{"compound": "pristine W(110)", "system": "reaction WOCl4 → WOCl4* (between the inhibitors) at a full inhibitor layer of butanethiol (bound by BuSH → C4H9S* + ½ H2; 6.1 per nm²), less one molecule per cell,, in-plane cell area 1.48 nm²", "method": "rev-vdW-DF2//r2SCAN+rVV10", "remark": "not checked against measurements; the inhibitors move aside, over an unknown barrier; the reference layer relaxed to a lower form", "reaction energy (from the separated reactants to the adsorbed products) [eV]": -2.45}
{"compound": "amorphous HfO₂ with 6.7 OH/nm²", "system": "reaction O-H* + GaCl3 → O-GaCl2* + HCl at a full inhibitor layer of (dimethylamino)trimethylsilane (bound by SiMe3(NMe2) + H* → SiC3H9* + C2H7N; 2.5 per nm²), in-plane cell area 1.19 nm²", "method": "optB88-vdW//r2SCAN+rVV10", "remark": "not checked against measurements; from a constrained structure, not a true saddle; one patch of a glass that a learned potential made; the top may be a constrained point on the way into the layer", "transition-state energy (relative to the separated reactants) [eV]": -0.46, "shift of the transition-state energy by the inhibitor (inhibited less uninhibited surface, each at its best site) [eV]": 0.63}
{"compound": "TiN (100), bare", "system": "Mo(CO)6 adsorbed on a full inhibitor layer of bis(dimethylamino)dimethylsilane (bound by SiMe2(NMe2)2 → SiC4H12N* + C2H6N*; 1.1 per nm²), less one molecule per cell,, in-plane cell area 1.78 nm²", "method": "transition-state theory on rev-vdW-DF2//r2SCAN+rVV10", "remark": "not checked against measurements; its electronic state is in doubt; with estimated vibrations", "Arrhenius activation energy of molecular desorption (250 °C) [eV]": 1.26, "log10 of the rate constant of molecular desorption in s⁻¹ (150 °C)": 3.9, "log10 of the rate constant of molecular desorption in s⁻¹ (250 °C)": 6.8, "log10 of the rate constant of molecular desorption in s⁻¹ (350 °C)": 8.7}
{"compound": "pristine Ru(0001)", "system": "reaction Al(iBu)3 → Al(iBu)2* + iBu* (Al(iBu)3 = triisobutylaluminium) at a full inhibitor layer of aniline (bound by aniline → C6H6N* + ½ H2; 1.9 per nm²), less one molecule per cell,, supercell area 1.57 nm², p_gas = 10 Pa", "method": "transition-state theory on r2SCAN+rVV10", "remark": "not checked against measurements; from a constrained structure, not a true saddle; with estimated vibrations", "log10 of the reverse rate constant in s⁻¹ (250 °C)": 8.7, "log10 of the forward rate per site in s⁻¹, ignoring the reverse reaction (250 °C)": 4.2}
{"compound": "amorphous SiO₂ with 4.1 OH/nm²", "system": "reaction Ru(tmm)(CO)3 → Ru(tmm)(CO)2* + CO (Ru(tmm)(CO)3 = tricarbonyl(trimethylenemethane)ruthenium) at a full inhibitor layer of phenylphosphonic acid (bound by PhPO3H2 + OH* → PC6H6O3* + H2O; 3.4 per nm²), less one molecule per cell,, supercell area 1.45 nm², p_gas = 10 Pa", "method": "transition-state theory on rev-vdW-DF2//r2SCAN+rVV10", "remark": "not checked against measurements; a higher saddle may lie on the way; an upper limit; assumes that the by-product leaves freely; from a constrained structure, not a true saddle; one patch of a glass that a learned potential made; the constraint may raise the top; the final products' energy is unknown; the slab has a lower form; with estimated vibrations", "log10 of the net rate per site in s⁻¹, ignoring competing reactions (150 °C)": -35.3, "log10 of the net rate per site in s⁻¹, ignoring competing reactions (250 °C)": -28.9, "log10 of the net rate per site in s⁻¹, ignoring competing reactions (350 °C)": -24.5}